First-principles data

formula	symmetry	case	method	remark	isotropic hyperfine coupling constant of ¹⁷⁷Hf [MHz]	dipolar ¹⁷⁷Hf hyperfine coupling constant T (A∥ = a_iso + 2T) [MHz]
monoclinic HfO2	#14	In-vacancy pair (In_Hf–V_O), charge -2, spin 1/2, on the O site with 3 Hf at a mean 2.08 Å, about C1 symmetry, nucleus: Hf with 7 O at 2.05 to 2.23 Å, 3.42 Å from the atom with the most spin	DD-PBE0 on HSE06 geometries	hardly checked against measurements for such a metal; the orbital term is left out, and may be large; the isotropic part lacks core polarization	22.2	-0.67